1. AgBiF2S (100) (space group Cmcm), 7.6 Å thick: PET-MAD-S 1.6 (machine-learned potential) E_surf 0.3 J m-2